Simulation summary

DFT-r2SCAN run on TaN in Fm-3m, freestanding (100) thin film (t = 1.32 nm), decomposed using atomic-sphere projections, conduction along [011] at 300 K, film of 6 atomic planes finished: share of the ballistic conductance (layer 1 from the top, Ta/N) = 17.8 %, share of the ballistic conductance (layer 2 from the top, Ta/N) = 18.2 %, share of the ballistic conductance (layer 3 from the top, Ta/N) = 14.1 %, share of the ballistic conductance (layer 4 from the top, Ta/N) = 14.1 %, share of the ballistic conductance (layer 5 from the top, Ta/N) = 18.1 %, share of the ballistic conductance (layer 6 from the top, Ta/N) = 17.7 %